HSE gives a neutral Sr vacancy in SrAl in Cmcm (32-atom cell, Al-rich) (remark: doubtful: it includes the strain energy of another functional's geometry) an E_f of 0.60 eV.
TM gives a neutral interstitial B atom in Hf₅TiC₆ in P-3m1 (36-atom supercell, referenced to the pure elements) (remark: doubtful: it includes the strain energy of another functional's geometry) an E_f of 1.07 eV.
PET-OMat-S (machine-learned potential) predicts that a neutral Co monovacancy (site 2 of 2) in Fe₆Co₄PdNi in P2/m (24-atom supercell, referenced to the pure elements) has an E_f of 1.47 eV.
HSE gives a neutral Se-on-S antisite in Cd2Zn3SSe4 in C2 (40-atom cell, from the pure elements) an E_f of 0.13 eV.
SevenNet-l3i5 (machine-learned potential) predicts that a neutral Zn-on-Ni antisite (11-fold site) in ZrNi₅Zn₇ in C2 (26-atom supercell, referenced to the pure elements) has an E_f of 0.29 eV.
r²SCAN predicts that a neutral P-on-Ir antisite (4-fold site) in LaIr₂GeP in P4/nmm (30-atom supercell, referenced to the pure elements) has an E_f of 1.21 eV.
HSE predicts that a neutral Al monovacancy (next to 5 Al, 4 Cu and 2 Ru) in RuCu₄Al₅ in Cm (30-atom supercell, referenced to the pure elements) (remark: doubtful: it includes the strain energy of another functional's geometry) has an E_f of 2.33 eV.
PET-OMAD-S (machine-learned potential) gives a neutral N monovacancy (site 2 of 4) in TaNb₂N₃ in P-3m1 (48-atom supercell, referenced to the pure elements) an E_f of 2.33 eV.
optB88-vdW gives a neutral vanadium monovacancy (site 4 of 7) in V₁₃Pd₃ in Amm2 (vanadium-rich, 32 atoms/cell) (remark: doubtful: it includes the strain energy of another functional's geometry) an E_f of 2.43 eV.
LDA predicts that a neutral Co monovacancy in CoTeS₂ in R-3m (28-atom supercell, referenced to the pure elements) (remark: doubtful: it includes the strain energy of another functional's geometry) has an E_f of 2.01 eV.
r²SCAN gives a neutral O vacancy (2-fold site) in NiBi2PtO6 in R3 (30-atom cell, from the pure elements) an E_f of 2.58 eV.
MACE-MPA-0 (machine-learned potential) predicts that a neutral Al vacancy in LiTaCoAl in F-43m (32-atom cell, from the pure elements) has an E_f of 3.82 eV.
r²SCAN predicts that a neutral Zn monovacancy (4-fold site) in BaPtZn₃ in I4mm (25-atom supercell, referenced to the pure elements) has an E_f of 0.68 eV.
r²SCAN gives a neutral Pt vacancy (site 4 of 5) in VPt14Ni in P4/mmm (32-atom cell, from the pure elements) (remark: doubtful) an E_f of 1.05 eV.
r²SCAN gives a neutral As monovacancy in Sr₄As₂Te in I4₁/amd (28-atom supercell, referenced to the pure elements) an E_f of 4.27 eV.
HSE predicts that a neutral Zr-on-Mo antisite (site 1 of 3) in Zr2TiMo3N6 in P312 (36-atom cell, from the pure elements) (remark: doubtful: it includes the strain energy of another functional's geometry) has an E_f of -2.49 eV.